formula	symmetry	case	theory	remark	result
Ca3AlGaAs4	C2, monoclinic	-	PBEsol	-	me* 0.38 m_e
LiReO4	I-4, tetragonal	-	PBEsol	doubtful	me* 3.54 m_e
kesterite-type MgCu2SnSe4	-	-	PBEsol	-	heat of formation -0.49 eV/atom
TaNb2Hg6In3	Cmmm, orthorhombic	-	r2SCAN	without LO-TO splitting	ω_max(Γ) 217 cm⁻¹
Ni3Sb	Pm-3m, cubic	-	HSE06	-	density of electronic states g(E) within roughly 0.4 eV on either side of the Fermi level 0.518 states/eV per atom
Y2ScAlO6	R-3, rhombohedral	-	PBEsol	-	θD from the mean sound velocity 583.1 K
KIrSe2	P-3m1	-	SevenNet-l3i5 (machine-learned potential)	-	G_VRH 24.01 GPa; isotropic Young's modulus in the Voigt–Reuss–Hill (VRH) scheme 63.23 GPa; single-crystal elastic constant C11 94.85 GPa; single-crystal elastic constant C12 39.04 GPa; single-crystal elastic constant C13 36.49 GPa; single-crystal elastic constant C33 104.1 GPa
Ca2CuN2	C2/m, monoclinic	-	PBEsol	doubtful: the gap is so narrow that the bands may be crossed or inverted	calculated band gap 0.14 eV
MnPtS4	P-1, triclinic	-	rVV10	-	G_VRH 26.15 GPa; isotropic Young's modulus in the Voigt–Reuss–Hill (VRH) scheme 65.47 GPa; highest zone-center phonon frequency of the computed cell 329.5 cm⁻¹; largest local magnetic moment (spin contribution) 2.791 μ_B; Hill-averaged Poisson ratio 0.252
K2AcLaTe4	P2/m	-	r2SCAN	-	min. optical phonon freq. at Γ (imag. as negative) 42.15 cm⁻¹; ε∞ (isotropic average) 5.358; static refractive index n(0) averaged over directions 2.315
BaIn2Sb	P4mm, tetragonal	-	HSE06	-	θD from the mean sound velocity 169.2 K
La4Pt4Bi3Sb	Imm2, orthorhombic	-	r2SCAN-L	doubtful: it includes the strain energy of another functional's geometry	heat of formation -1.06 eV/atom
CsRbH4N2	Pm, monoclinic	-1.5% isotropic strain within the (001) plane	r2SCAN	-	min. optical phonon freq. at Γ (imag. as negative) 39.63 cm⁻¹; ε∞ (isotropic average) 2.700; static refractive index n(0) averaged over directions 1.643
HfAuAl	F-43m, cubic	-	optPBE-vdW	-	heat of formation -0.53 eV/atom
Mg2Ge2PBiAs2	C2	-	LMBJ	-	hole effective mass (harmonic mean over directions) 0.220 m_e
BiAsSe3	R3m, rhombohedral	-	sX-LDA	-	calculated lowest direct band-gap energy E_dir 0.540 eV; hole effective mass (harmonic mean over directions) 0.598 m_e
Ti2Ir	I4/mmm	-	BEEF-vdW	-	θD from the mean sound velocity 410.3 K
TaW2S4	C2/m, monoclinic	at the lattice parameters of VW2S4	WC	-	density of electronic states g(E) within roughly 0.2 eV on either side of the Fermi level 0.560 states/eV per atom
TiRu3	P63/mmc, hexagonal	-	HISS	-	atomic volume 13.6 Å³/atom
Ag2CdGeS4	I-42m, tetragonal	-	PET-OMat-S (machine-learned potential)	-	min. optical phonon freq. at Γ (imag. as negative) 39.65 cm⁻¹
LaPtI	P-3m1	+0.75% biaxial strain in the (0001) plane	rev-vdW-DF2	without LO-TO splitting	ω_max(Γ) 165 cm⁻¹
Pd3In	P63/mmc, hexagonal	-	r2SCAN+rVV10	-	atomic volume 15.8 Å³/atom
Na2GeBrCl3	Amm2, orthorhombic	-	HISS	-	atomic volume 26.5 Å³/atom
Sc6TaVO2	Fm-3m, cubic	-	r2SCAN+rVV10	-	atomic volume 17.2 Å³/atom